{"formula": "tetragonal Pb4S2SeTe", "sg": "P4mm", "xc": "PBEsol", "volume [Å³/atom]": 28.6}